Calculated properties

At the PET-OMat-S (machine-learned potential) level, orthorhombic Ga3 In1 P2 Sb2 (#35) shows a volume per atom of 26.7 A^3/atom.
At the PBEsol level, orthorhombic Co4 S1 Se3 (#31) shows a volume per atom of 15.1 A^3/atom.
At the r²SCAN level, orthorhombic Se6 Tl1 U2 (#71) (+3.6% isotropic strain within the (001) plane) (remark: doubtful) shows a strain energy of 19.24 meV/atom and an average in-plane normal stress (+ tensile, − compressive) of 2.832 GPa.
According to HSE06, monoclinic Nb1 Te4 Ti2 (#12) has a highest spin moment of any atom of 1.036 μ_B.
According to HSE06, MgTaRh2 (P4/mmm) (remark: doubtful: it relaxed to a cell whose proportions differ from the given one's by over 8%) has a frequency of the lowest Γ-point optical mode (negative values denote imaginary frequencies) of 115.3 1/cm.
According to PBEsol, monoclinic Ag4 In3 Ni1 (#10) has an electronic density of states near the Fermi level (within about 0.2 eV) of 0.332 states/eV per atom.
According to MACE-MPA-0 (machine-learned potential), Fe5Co4Mn (P4/mmm) has a Hill-averaged shear modulus GH of 96.70 GPa, a modulus of elasticity (Hill average) of 245.9 GPa, a C11 of 256.3 GPa, a C12 of 142.6 GPa, a C13 of 142.0 GPa and a C33 of 247.8 GPa.
According to r2SCAN+D3(BJ)+SOC, monoclinic C28H10F8Se4 (#14) (remark: doubtful) has a hole effective mass (harmonic mean over directions) of 2.041 m_e.